Computed values

[r2SCAN meta-GGA] Co7Ir (space group Fm-3m): bulk elastic modulus = 211 GPa
[r2SCAN+U] CaLaCoFeO6 (space group Pc): bulk elastic modulus = 178 GPa
[r2SCAN meta-GGA] Mg4InSn5 (space group P4/mmm, no. 123): bulk elastic modulus = 47 GPa
[r2SCAN meta-GGA] Ba2ErRuO6 (space group Fm-3m): bulk elastic modulus = 154 GPa
[r2SCAN meta-GGA] AgAu5Si (space group P4/mmm, no. 123): bulk elastic modulus = 136 GPa
[r2SCAN meta-GGA] Mg2Au2Ga (space group P4/mbm, no. 127): bulk elastic modulus = 82 GPa
[r2SCAN+rVV10] HgSnSe (space group Cmcm): bulk elastic modulus = 27 GPa
[r2SCAN meta-GGA] Ti8NiZn3 (space group P4/mmm, no. 123): bulk elastic modulus = 128 GPa
[r2SCAN meta-GGA] Hf2MoCr3 (space group R-3m, no. 166): bulk elastic modulus = 108 GPa
[r2SCAN meta-GGA] Ca4PtAg3 (space group Pm): bulk elastic modulus = 45 GPa
[r2SCAN meta-GGA] Ti4FeZn3 (space group P4/mmm): bulk elastic modulus = 122 GPa
[r2SCAN+U] Ba2W3O10 (space group C2/m, no. 12): bulk elastic modulus = 124 GPa